{"formula": "ThCuPO", "sg": "P4/nmm", "xc": "GAM", "density of states within about 0.2 eV of the Fermi level [states/eV per atom]": 0.064}
{"formula": "In2Ga2SSe3", "sg": "No. 6", "case": "-3.6% biaxial strain in the (001) plane, other dimensions held", "xc": "PET-OMAD-S+D3(BJ) (machine-learned potential)", "energy relative to the unstrained cell [meV/atom]": 23.20, "mean in-plane stress, positive in tension [GPa]": -4.598}
{"formula": "Y3LuS4Te2", "sg": "No. 1", "case": "C2 order", "xc": "r²SCAN", "volume [Å³ per atom]": 29.8}
{"formula": "Ag12In3Bi", "sg": "Im-3m", "xc": "PET-OMAD-S (machine-learned potential)", "remark": "without LO-TO splitting", "highest zone-center phonon frequency [cm⁻¹]": 148}
{"formula": "magnesium zinc oxide (Mg2ZnO3)", "sg": "No. 164", "xc": "PBEsol", "bulk modulus [GPa]": 169}
{"formula": "zirconium titanium nitride (ZrTi7N4)", "sg": "No. 38", "case": "+1.6% uniaxial strain along [100]", "xc": "PET-OMat-S (machine-learned potential)", "energy relative to the unstrained cell [meV/atom]": 3.323, "uniaxial stress, positive in tension [GPa]": 5.092}
{"formula": "intermetallic Li2RhGa", "sg": "No. 216", "case": "-2.4% biaxial strain in the (001) plane", "xc": "PBEsol", "remark": "doubtful", "energy relative to the unstrained cell [meV/atom]": 4.843}
{"formula": "C6H12S2", "sg": "No. 2", "xc": "rVV10", "volume [Å³ per atom]": 9.8}
{"formula": "intermetallic AuCu2Al", "sg": "No. 123", "case": "on the lattice of PdCu2Al", "xc": "LAK", "density of states within about 0.2 eV of the Fermi level [states/eV per atom]": 0.273, "mean Fermi velocity [10⁵ m/s]": 11.02}
{"formula": "GaAlBAs2P", "sg": "No. 1", "xc": "B3PW91", "calculated band gap [eV]": 1.74}
{"formula": "La3Rh4Ge4", "sg": "Immm", "case": "-3% biaxial strain in the (001) plane", "xc": "PET-OMAD-S (machine-learned potential)", "energy relative to the unstrained cell [meV/atom]": 15.47, "mean in-plane stress, positive in tension [GPa]": -4.651}
{"formula": "intermetallic Ni2Ru", "sg": "No. 10", "xc": "PBEsol", "formation energy [eV per atom]": 0.12}
{"formula": "MnFeCo3PtNi2", "sg": "P2/m", "xc": "r²SCAN", "density of states within about 0.2 eV of the Fermi level [states/eV per atom]": 0.650, "spin polarisation near the Fermi level [%]": -55.43, "largest spin moment on one atom [μB]": 3.412}
{"formula": "magnesium gallium oxide (Mg2Ga2O5)", "sg": "No. 194", "case": "on the lattice of Mg2In2O5", "xc": "r²SCAN", "calculated smallest direct gap [eV]": 1.947}
{"formula": "CS2", "sg": "No. 136", "case": "at 1.5 GPa", "xc": "HSE06+D3(BJ)", "calculated band gap [eV]": 3.25}
{"formula": "Ag2ZnSiS4", "sg": "No. 7", "case": "-1.5% uniaxial strain along [010]", "xc": "HSE06", "mean electron effective mass [electron masses]": 0.23}